DFT results

Mg in place of one Si atom 3.1 Å below the Ni-terminated δ-Ni2Si(100) surface (axes b < a < c) was studied in rev-vdW-DF2, where its Mg height above the topmost atoms of the clean surface equals -3.07 Å, its Mg offset from the lattice site equals 0.03 Å, its nearest Mg–Ni separation equals 2.41 Å, its atoms-in-molecules (AIM) charge of magnesium equals 1.48 e and its largest atomic displacement in the host lattice equals 0.17 Å.